PET-OMat-S (machine-learned potential) gives Ag5Mg4Sc [P4/mmm, tetragonal] a min. optical phonon freq. at Γ (imag. as negative) of 47.39 cm⁻¹.
DFT-PBEsol predicts that RuTaW2 [Fm-3m, cubic] has a min. optical phonon freq. at Γ (imag. as negative) of 130.3 cm⁻¹.
SevenNet-0 (machine-learned potential) predicts that AuK3Na2O2Te [P-4m2, tetragonal] has a min. optical phonon freq. at Γ (imag. as negative) of 39.31 cm⁻¹.
MACE-MPA-0 (machine-learned potential) predicts that Mg5OPb2Sr [Cm, monoclinic] has a min. optical phonon freq. at Γ (imag. as negative) of 47.28 cm⁻¹.
SevenNet-l3i5 (machine-learned potential) predicts that CuNi2Sn3 [R-3c, rhombohedral] has a min. optical phonon freq. at Γ (imag. as negative) of 44.63 cm⁻¹.
SevenNet-l3i5 (machine-learned potential) predicts that FLaTe [P4/nmm, tetragonal] has a min. optical phonon freq. at Γ (imag. as negative) of 60.04 cm⁻¹.
MACE-MPA-0 (machine-learned potential) predicts that CaSc2Zn6 [P6/mmm, hexagonal] has a min. optical phonon freq. at Γ (imag. as negative) of 84.10 cm⁻¹.
HISS predicts that KSbF6 [R-3] has a min. optical phonon freq. at Γ (imag. as negative) of 49.38 cm⁻¹.
SevenNet-0 (machine-learned potential) predicts that SrCaRu2O6 [C2/m] has a min. optical phonon freq. at Γ (imag. as negative) of 57.81 cm⁻¹.
SevenNet-l3i5+D3(BJ) (machine-learned potential) gives Be2Cd5Se2Te5 [R3m, rhombohedral] a min. optical phonon freq. at Γ (imag. as negative) of 13.84 cm⁻¹.
rVV10 gives C6H2B2Cl2O4 [P-1, triclinic] a min. optical phonon freq. at Γ (imag. as negative) of 54.79 cm⁻¹.
PET-MAD-S 1.6 (machine-learned potential) predicts that BiFr3 [P63/mmc, hexagonal] has a min. optical phonon freq. at Γ (imag. as negative) of 16.87 cm⁻¹.
DFT-HSE06 predicts that CoMgMnPt [F-43m, cubic] has a min. optical phonon freq. at Γ (imag. as negative) of 130.8 cm⁻¹.
MACE-MPA-0 (machine-learned potential) gives AlCa4GaIr2Pt2 [C2, monoclinic] a min. optical phonon freq. at Γ (imag. as negative) of 59.09 cm⁻¹.
MACE-MPA-0 (machine-learned potential) gives TaVIr6 [P-6m2] a min. optical phonon freq. at Γ (imag. as negative) of 83.16 cm⁻¹.
PET-OMat-S (machine-learned potential) predicts that Co2Cu5Ni5 [C2/m, monoclinic] has a min. optical phonon freq. at Γ (imag. as negative) of 134.9 cm⁻¹.
HSE12s gives CrRh2 [I4/mmm, tetragonal] a min. optical phonon freq. at Γ (imag. as negative) of 130.5 cm⁻¹.
DFT-PBEsol gives Mn2NiSn [P4/mmm, tetragonal] a min. optical phonon freq. at Γ (imag. as negative) of 129.1 cm⁻¹.
PET-OMat-S (machine-learned potential) predicts that Co3PtAl2 [Cm] has a min. optical phonon freq. at Γ (imag. as negative) of 96.26 cm⁻¹.
DFT-PBEsol gives As4CdSi2Zn [I-4, tetragonal] a min. optical phonon freq. at Γ (imag. as negative) of 56.53 cm⁻¹.
EAM (force field) gives CoPt [P-3m1, trigonal] a min. optical phonon freq. at Γ (imag. as negative) of 61.97 cm⁻¹.
DFT-HSE06 predicts that Pd2Sn3 [P63/mmc, hexagonal] has a min. optical phonon freq. at Γ (imag. as negative) of 42.52 cm⁻¹.
DFT-HSE06 predicts that CuNiPdSn [Pmmm, orthorhombic] (+3.6% shear, axes [001] and [010]) has a min. optical phonon freq. at Γ (imag. as negative) of 114.1 cm⁻¹.
DFT-PBEsol predicts that As5GaIn7Sb3 [R3m, rhombohedral] has a min. optical phonon freq. at Γ (imag. as negative) of 20.09 cm⁻¹.
DFT-PBEsol gives AuMn5Pt4 [P4/mmm, tetragonal] (remark: not the ground state) a min. optical phonon freq. at Γ (imag. as negative) of 45.28 cm⁻¹.
PET-MAD-S 1.6 (machine-learned potential) gives ScZr2Ag3Al3 [Amm2] a min. optical phonon freq. at Γ (imag. as negative) of 102.5 cm⁻¹.
SevenNet-0 (machine-learned potential) predicts that ClPrSe [P4/nmm, tetragonal] has a min. optical phonon freq. at Γ (imag. as negative) of 47.89 cm⁻¹.
DFT-r2SCAN gives CaSb2Zn [I4/mmm, tetragonal] a min. optical phonon freq. at Γ (imag. as negative) of -88.43 cm⁻¹.
DFT-PBEsol predicts that Hg6STe5 [P3m1, trigonal] has a min. optical phonon freq. at Γ (imag. as negative) of 13.36 cm⁻¹, a reflectivity R(λ = 589 nm) of 36.80 %, an optical constant n at 589 nm of 3.708, a 589 nm extinction coefficient of 1.142, an optical constant n at 193 nm of 1.380 and a 193 nm extinction coefficient of 1.927.
MACE-MPA-0 (machine-learned potential) gives Ca2Al3GaSe8 [Pm] a min. optical phonon freq. at Γ (imag. as negative) of 30.73 cm⁻¹.
EAM (force field) predicts that Ti3Co2Al3 [P-62m] (remark: doubtful: it relaxed to a cell whose proportions differ from the given one's by over 8%) has a min. optical phonon freq. at Γ (imag. as negative) of 62.16 cm⁻¹.
MACE-MPA-0 (machine-learned potential) predicts that GePt2Si2 [P63/mmc, hexagonal] has a min. optical phonon freq. at Γ (imag. as negative) of 45.59 cm⁻¹.